Simulation summary

Compound & Method & EB [eV] & MW [V] & log10 of the retention time in seconds & log10 of the erase time in seconds \\
\hline
three-coordinated O vacancy next to the Al dopant in the HfO2 layer of a HfO2 (5 nm)/SiO2 (3.6 nm) stack & VASP (HSE06 single points, Freysoldt) & 1.26 & 3.62 & 6.73 & -2.42 \\